Simulation summary

crystal; space group; system; method; result
In3 Sb1 Se10 Sn4; Pm; -; PET-OMat-S (machine-learned potential); V/N 28.3 Å3/atom
CdInAlO4; R3m; neutral O vacancy (site 1 of 4), 28-atom cell; HSE06@PBE; "calculated widest band gap in the vicinity of the Fermi level 1.970 eV; calculated HOMO-LUMO energy gap ΔEHL 1.970 eV"